{"compound": "the aqueous conversion of [Hf(NH2O)(OH)(H2O)5]²⁺ (distorted dodecahedral, singlet, ligand bound by 1 O on N and 1 amine N) to [Hf(NH2OH)(OH)2(H2O)4]²⁺ (pentagonal bipyramidal, singlet, ligand bound by 1 O on N, protonated at amine N)", "system": "balanced by liquid water; ligand, in any protonation state: hydroxylamine", "method": "ωB97M-V/SMD//B3LYP-D4 with no outer waters", "remark": "not checked against measurements", "standard Gibbs energy change (ΔG°, 25 °C) [kJ/mol]": -7.9}
{"compound": "rutile SnO₂", "system": "As-on-Sn substitution (As_Sn), defect charge of +1", "method": "r²SCAN", "As off-centering distance d_off [Å]": 0.00}
{"compound": "BN", "space_group": "No. 216", "system": "Al interstitial defect (Alᵢ)", "method": "DD-RSH-CAM", "remark": "the guest may have taken a host atom's site", "nearest-neighbour distance dNN of Al (neighbour: N), charge +3 [Å]": 1.73, "nearest-neighbour distance dNN of Al (neighbour: N), charge +1 [Å]": 1.75, "nearest-neighbour distance dNN of Al (neighbour: N), charge 0 [Å]": 1.77, "nearest-neighbour distance dNN of Al (neighbour: N), charge -1 [Å]": 1.77}
{"compound": "clean Ir(111)", "system": "reaction N2H4 → NHNH2* + H* (dissociative adsorption), 1.02 nm² supercell", "method": "transition-state theory on RPBE//r²SCAN+rVV10", "remark": "r2SCAN+rVV10 missed its lab check on barriers", "log10 k_ads→TS (k in s⁻¹) at 100 °C": 5.1, "log10 k_ads→TS (k in s⁻¹) at 200 °C": 6.7, "log10 k_ads→TS (k in s⁻¹) at 300 °C": 7.7, "log10 k_ads→TS (k in s⁻¹) at 400 °C": 8.5}
{"compound": "c-Si", "system": "Zr interstitial defect (Zrᵢ), total spin moment of 3 μB in the +1 charge state and 2 μB in the 0 charge state", "method": "HSE", "remark": "the spin is unsure; such values missed their lab check", "emission FWHM at 0 K for electron capture in charge state +1 [eV]": 0.09, "emission FWHM at 0 K for hole capture in charge state 0 [eV]": 0.10}
{"compound": "gaseous AlMe(dmae)⁺", "system": "singlet, cation of: (2-dimethylaminoethoxo)(methyl)aluminium", "method": "ωB97X-D3(BJ)", "zero-point vibrational energy (ZPVE) [eV]": 5.008}
{"compound": "second intermediate in the aqueous cleavage of the Si-C bond of Si(OH)F2-CH3 (a cluster model of a low-k organosilicate) by HF2⁻", "system": "3 further explicit waters, etchant at 1 mol/L, associative path; at this point: adduct", "method": "B3LYP-D4/C-PCM", "d(Si–C) for the bond to the leaving group [Å]": 1.916}
{"compound": "an interstitial O2 molecule in amorphous InGaZnO4 (cooled at 3 K/ps)", "method": "HSE06 (relaxed in HSE06)", "remark": "a learned potential made the glass; not checked against measurements, and a related check on crystals missed", "standard deviation of the (0/-2) charge transition level across sites adjacent to voids [eV]": 0.20, "standard deviation of the (0/-1) charge transition level across sites adjacent to voids [eV]": 0.23, "standard deviation of the (-1/-2) charge transition level across sites adjacent to voids [eV]": 0.23}
{"compound": "hydroxylated α-cristobalite SiO₂(101) with 4.9 single silanols per nm²", "system": "reaction Sn-O-H* + HfCl4 → Sn-O-HfCl3* + HCl (next cycle's ligand exchange; following O-H* + SnCl4 → O-SnCl3* + HCl and then O-SnCl3* + H2O → O-SnCl2(OH)* + HCl and then O-SnCl2(OH)* + H2O → O-SnCl(OH)2* + HCl and then O-SnCl(OH)2* + H2O → O-Sn(OH)3* + HCl; the grafted Sn is bonded to one O and one OH of the surface), 1.63 nm² supercell", "method": "r²SCAN+rVV10", "remark": "this method missed its lab check on barriers; a lower path may exist", "activation energy with respect to the adsorbed reactant [eV]": 1.07, "transition-state energy relative to the separated reactants [eV]": -0.75, "energy barrier of the reverse surface reaction, from adsorbed products [eV]": 0.00, "ΔE‡_overall, largest rise from any state to a subsequent one, desorption step included [eV]": 1.49}
{"compound": "O vacancy holding two H in amorphous In-Ga-Zn oxide (In:Ga:Zn = 1:3:2)", "system": "site average", "method": "HSE", "remark": "a learned potential made the glass; not checked against measurements", "smallest activation energy for an elementary H jump between metal cations, charge state 0 [eV]": 0.69, "lowest one-step barrier height ΔE‡ for converting a pair of M–H species to H₂ (q = 0) [eV]": 1.41, "min. single-hop barrier (2 metal-bound H → 1 metal-bound H + OH, charge 0) [eV]": 1.48}
{"compound": "wurtzite ZnO(0001) hydroxylated with 5.6 bridging OH per nm², after adsorption of 1.8 HCl per nm²", "system": "removal of one surface atom as H2O(g), 1.08 nm² supercell", "method": "HSE06//r²SCAN+rVV10", "remark": "not checked against measurements; a rebuilt layer, which a real surface needn't reach; an upper bound; the polar slab has an unscreened field", "lowest removal energy found among the sites, with any ligands supplied by the surface [eV]": 1.09}
{"compound": "substitution equilibrium [Ce(H₂O)₈]³⁺ + F⁻ ⇄ [CeF(H₂O)₇]²⁺ + H₂O in aqueous medium", "method": "ωB97M-V/SMD//B3LYP-D4 with 12 explicit outer waters", "remark": "this method missed its lab check; the method's mean absolute error on like measurements is 1.8 log units; a structure keeps a stray imaginary mode", "log10 of the stability constant at 25 °C": 3.2, "ΔrG° at 25 °C [kJ/mol]": -18.0}
{"compound": "the gas-phase protolysis Ga(C2H5)3 + HCl → Ga(C2H5)2Cl + C2H6", "method": "ωB97X-D3(BJ)", "298 K reaction entropy at 1 bar [J/(mol K)]": 4.7, "zero-point vibrational energy contribution to the heat of reaction [kJ/mol]": 14.2}
{"compound": "clean TiN(100) surface", "system": "MoCl5 adsorbed on a full inhibitor layer of 1-hexyne (bound by BuCCH → C6H9* + ½ H2; 5.6 per nm²), less one molecule per cell,, surface cell area 1.78 nm²", "method": "transition-state theory on rev-vdW-DF2//r²SCAN+rVV10", "remark": "not checked against measurements; the adsorbed precursor is ionized, so this holds only at about one per cell; with estimated vibrations", "Ea(molecular desorption, 400 °C) in the Arrhenius rate law [eV]": 1.14, "common logarithm of k_des in s⁻¹ for the molecularly adsorbed species leaving intact at 250 °C": 5.8, "common logarithm of k_des in s⁻¹ for the molecularly adsorbed species leaving intact at 400 °C": 8.3, "common logarithm of k_des in s⁻¹ for the molecularly adsorbed species leaving intact at 550 °C": 9.8}
{"compound": "a free-standing (001) film of 6 cation layers cut from polar orthorhombic (Pca21) HfO2", "system": "polar axis c, 1×2 cell, with 2 × (OH⁻ added on the positive face and H⁺ added on the negative face), doped with 2 La for Hf and 1 O vacancy per 52 Å² cell, dopants in the middle layers", "method": "PBEsol on r²SCAN+rVV10 geometries", "remark": "not checked against measurements; the doped film is only metastable", "La dopant formation energy with hexagonal La₂O₃ as source and monoclinic HfO₂ as sink [eV per La]": 0.06}
{"compound": "N₂* → 2 N* on Ru(10-11)", "method": "harmonic transition-state theory on optB88-vdW//rev-vdW-DF2", "remark": "the same calculation in rev-vdW-DF2 missed its lab check on barriers", "log10 of the rate constant of the forward reaction in s⁻¹ at 200 °C": 4.4, "log10 of the rate constant of the forward reaction in s⁻¹ at 300 °C": 5.9, "log10 of the rate constant of the forward reaction in s⁻¹ at 400 °C": 7.0, "lg(k_rev/s⁻¹) at 300 °C, site-normalised, unit coverages": -6.5, "common logarithm of the reaction probability per molecule striking the surface from the gas at 300 °C": -3.6}
{"compound": "gaseous POCl3⁻", "system": "doublet, anion of: phosphoryl chloride", "method": "ωB97X-D3(BJ)", "maximum Cl-P-O angle [°]": 110}
{"compound": "a (001) superlattice of rock-salt SrO and BaO", "system": "1 and 1 cation planes in turn, stress-free", "method": "HSE06 on r²SCAN+rVV10 geometries", "remark": "not checked against measurements", "energy relative to 0.5 rock-salt SrO + 0.5 rock-salt BaO [meV per formula unit]": 96.8}
{"compound": "gaseous IrCp(CO)(NMe3)⁺", "system": "doublet, cation of: carbonyl(cyclopentadienyl)(trimethylamine)iridium", "method": "ωB97X-D3(BJ)", "shortest center-to-ligand Ir-C distance [Å]": 1.891, "longest center-to-ligand Ir–C distance [Å]": 2.251, "R_Ir–N [Å]": 2.141, "∠(C–Ir–Cp_cent) [°]": 130, "angle C-Ir-N [°]": 94, "Cp–Ir–N bond angle [°]": 136}
{"compound": "the reaction Ir(acac)3* → Ir(acac)2* + acac* on Si-terminated IrSi(011) (axes b < a < c)", "system": "acac: acetylacetonate", "method": "rev-vdW-DF2", "remark": "this method puts whole depositions too far uphill", "reaction energy E_rxn, non-interacting separate adsorbates [eV]": -3.34}
{"compound": "ZrSiO4", "space_group": "I41/amd", "system": "vacancy of Zr, charge -3, spin 1/2, about Cs symmetry, nucleus: Zr with 8 O at 1.97 to 2.38 Å, 2.37 Å from the atom with the most spin", "method": "DD-PBE0 on HSE06 geometries", "remark": "this charge is never the stable one; the state is in doubt", "CQ(⁹¹Zr) [MHz]": -45.7, "integrated spin magnetization in the atom's Voronoi volume [electrons]": -0.009}
{"compound": "a single Cu adatom on one layer of pseudomorphic Ta on Mo(110)", "method": "transition-state theory on r²SCAN+rVV10", "remark": "not checked against measurements; the added element's arrangement is assumed", "surface-diffusion hop rate per path, lowest-barrier direction, 25 °C [s⁻¹]": 1.7e+07, "surface-diffusion hop rate per path, lowest-barrier direction, 100 °C [s⁻¹]": 1.6e+08, "surface-diffusion hop rate per path, lowest-barrier direction, 250 °C [s⁻¹]": 2.1e+09, "surface-diffusion hop rate per path, lowest-barrier direction, 400 °C [s⁻¹]": 8.6e+09}
{"compound": "Ta_W–H_ad complex in free-standing monolayer 2H-WS₂", "method": "HSE", "remark": "the same atoms are lower as another defect; not checked against measurements", "Eb (positive means attraction) for neutral defects [eV]": 1.74}
{"compound": "near-interfacial V_O in an amorphous Al₂O₃/InGaZnO₄ bilayer, both layers amorphous", "system": "2.4 Å into the amorphous InGaZnO4 from interface 1, total charge +1, reaction: H in the O vacancy → the vacancy + H on a nearby anion", "method": "HISS", "remark": "one path at one site in one model; the reactants have a lower arrangement; the products have a lower arrangement; not checked against measurements", "energy of reaction (final minus initial state) [eV]": 0.15}